DFT results

| compound | space group | case | functional | remark | result |
|---|---|---|---|---|---|
| single sodium atom on the (100) face of rhodium | - | - | transition-state theory on PBEsol with r2SCAN+rVV10's prefactor | the same calculation in r2SCAN+rVV10 missed its lab check on barriers | site-to-site jump frequency per path along the easiest direction at 25 °C 2.1e+10 s⁻¹; site-to-site jump frequency per path along the easiest direction at 100 °C 5.3e+10 s⁻¹ |
| a shorted capacitor of wurtzite Ga0.67Sc0.33N (0001) between Ir-ended IrAl(001) electrodes | - | 8 cation planes thick, ordered alloy with zigzag chains of the rarer cation, CsCl-type IrAl strained to fit the film, abrupt single-domain model | PBEsol with a finer k-mesh on r2SCAN+rVV10 geometries | the same calculation in r2SCAN+rVV10 missed its lab check; includes any change in the interface's bonding | change in the interfacial barrier E_C − E_F on ferroelectric switching (P away from minus toward the electrode) 0.15 eV |
| (110) face of bare tantalum | - | ordered monolayer of the alkyne C14H26 (R-C≡CH → RCC* + ½ H2, R = dodecyl), 5.21 molecules per square nanometre, with 2 in the computational cell | rev-vdW-DF2 | this kind of calculation missed its lab check; such tilts were far too large | average tail tilt angle from the surface normal 22 ° |
| amorphous oxide with a metal composition of In:Ga:Zn = 5:1:3 | - | O atom (neighbours Ga at 1.81 Å (which has 3 O), Zn at 1.97 Å (4 O), In at 2.09 Å (6 O); 1.98 Å from the defect) at an O vacancy holding one H (charge -1; as H on metal; the missing O was bonded to 1 In, 1 Ga and 1 Zn; nearest metals Zn at 1.5 Å, In at 2.1 Å, Ga at 2.5 Å, Zn at 3.3 Å and Zn at 3.4 Å) | DFT-r2SCAN | not checked against measurements; a learned potential made the glass; it may ionize in a larger cell; metals trap two of the electrons, and in HSE06 such forms are almost never as stable as charge +1; without the cell's charged background, about 0.2 eV higher per unit of positive charge; with the core hole its sign may differ | ΔE_B(O 1s, initial state) with respect to the pristine-film O average -0.82 eV; defect-induced initial-state shift in the O 1s binding energy of the same atom -0.85 eV |
| InAlP2 (P-4m2) with O on 3.12% of the P sites (6.8×10²⁰ cm⁻³) | - | ordered alloy, periodic array of neutral dopants, at the undoped r2SCAN lattice, no spin-orbit coupling | TASK on r2SCAN geometries | not checked against measurements | shift of the valence band maximum on doping, referenced to the host atomic cores -0.055 eV; remaining spectral weight at the top of the valence band 91 %; O share of the VB edge 0.7 %; exchange splitting of the valence band maximum (minority minus majority spin) 0.015 eV; shift of the conduction band minimum on doping, referenced to the host atomic cores 0.086 eV; unfolded spectral weight of the conduction band minimum 88 % |
| Si vacancy near the Si2N2O/Si(001) interface | - | 3.5 Å deep on the Si side of interface 2, 4 Si bonds at the site | DFT-r2SCAN | one site in one model; a nearby site is lower; a lower state of another sort isn't counted; includes a wider rearrangement of the stack; the carrier is trapped on other atoms nearby; not converged with the cell's size; the same calculation in HSE06 missed its lab check | (0/-1) charge transition level above the Si VBM 0.47 eV |
| NH2 adsorbed on silicon (100)-(2×1) terminated with one Br per dimer atom | - | coverage 0.85 per nm², reacted: its N on 2 Si, inserted into a surface bond, and in the surface 1 Si-Si bond opened | rev-vdW-DF2//r2SCAN+rVV10 | not checked against measurements; electrons probably enter the slab's conduction band, so it's sensitive to the cell and method; other products may be lower | energy of reactive adsorption from the gas phase, negative for exothermic adsorption -2.20 eV |
| an extra Ge atom in amorphous W2C | - | relaxed from the largest voids, mean over sites | DFT-r2SCAN | a learned potential made the glass | Ge Bader charge at the local minimum -0.31 e; Bader volume of Ge at rest 14.6 Å^3; local magnetic moment of Ge in the relaxed position 0 μ_B; equilibrium distance between Ge and the closest atom 2.37 angstrom |
| bare AlN(10-10) slab | - | recoil ejection of Al from the surface, Al recoil of 22.91 eV, one trajectory, polar 50° from the outward normal, azimuth random among open directions, Al 0.21 Å below the topmost atom with 3 bonds to surface N atoms, 0.93 nm² cell, 0 K | r2SCAN molecular dynamics | - | potential energy change at 58.77 fs 11.07 eV; potential energy change at 75.92 fs 12.11 eV; potential energy change at 96.04 fs 12.47 eV |
| clean (110) surface of molybdenum | - | band of the W-F stretch of F bonded to W (one mode per cell) at the reacting site before the step WF4* → WF3* + F* (earlier: WF6 dissociates at its bond to F, then the fragment gives F to the face), slab model with a cell area of 1.1 nm² | r2SCAN+rVV10 | not checked against measurements | IR intensity per cell with the field normal to the surface 38 km/mol |
| hexagonal HfB2 | P6/mmm, no. 191 | scandium diffusion by exchange with a vacancy, substitutional on the Hf site, paired with a Hf vacancy, chemical potentials limited by the elemental phases or spontaneous vacancy formation, competing compounds neglected | PBEsol on r2SCAN geometries | the same calculation in r2SCAN missed its lab check; may not be converged with the cell's size; diffusion in real samples may be far faster | diffusion activation energy at the equilibrium vacancy concentration under Hf-rich conditions 11.85 eV; diffusion activation energy at the equilibrium vacancy concentration under B-rich conditions 8.61 eV |
| amorphous oxide with a metal composition of In:Ga:Zn = 4:1:1 | - | O atom (neighbours In at 2.04 Å (which has 4 O), In at 2.07 Å (5 O), In at 2.15 Å (5 O); 2.82 Å from the defect) at interstitial H (charge -1; as H on metal; nearest metals Zn at 1.7 Å, In at 1.8 Å, Ga at 2.8 Å, In at 3.3 Å and In at 3.4 Å) | HSE06 on r2SCAN geometries | such values missed their lab check; a learned potential made the glass; usually not the lowest form at this charge | ¹⁷O quadrupolar coupling constant C_Q 5.50 MHz; quadrupolar asymmetry parameter η_Q 0.42 |